Calculated properties

- mercurous azide (HgN3) (space group P21/c), (100) surface plane: r2SCAN+rVV10 E_surf 0.23 J/m2
- W3Cr5 (space group Amm2), (010) surface: DFT (r2SCAN) E_surf 3.01 J/m2
- Tl2SiSe3 (space group P-1), (1-10) surface plane: DFT (r2SCAN) E_surf 0.12 J/m2
- DyCu4Hg (space group F-43m), (111) surface plane: DFT (r2SCAN) E_surf 1.47 J/m2